When the gas-phase reaction Hf(CH3O)3Cp + SiF(OH)(OSiH3)2 → Hf(OSiF(OSiH3)2)(CH3O)3 + CpH (second reactant: a molecular model of a silanol beside a fluoride; surface modeled: silica) is calculated with ωB97X-D3(BJ), the 298 K reaction entropy at 1 bar is -48.8 J/(mol K) and the ΣZPE(products) − ΣZPE(reactants) is 2.2 kJ/mol.
We ran ωB97X-D3(BJ) on the gas-phase formation of Ti(OOH)I3 and HI from TiI4 and H2O2 by protonolysis and found that its 298 K reaction entropy at 1 bar is 5.1 J/(mol K) and its ΣZPE(products) − ΣZPE(reactants) is -10.4 kJ/mol.
We ran ωB97X-D3(BJ) on the gas-phase oxidative addition Pt(CH3)2(cod) + HCl → PtH(CH3)2(cod)Cl (cod: 1,5-cyclooctadiene) (remark: a species has a lower, rearranged form; the path may end in a higher isomer of the product) and found that its 298 K reaction entropy at 1 bar is -143.3 J/(mol K) and its ΣZPE(products) − ΣZPE(reactants) is 15.9 kJ/mol.
When the gas-phase oxidative addition Rh(hfac)(CO)2 + SiH4 → RhH(SiH3)(hfac)(CO)2 (hfac: hexafluoroacetylacetonate) is calculated with ωB97X-D3(BJ), the 298 K reaction entropy at 1 bar is -132.3 J/(mol K) and the ΣZPE(products) − ΣZPE(reactants) is 5.8 kJ/mol.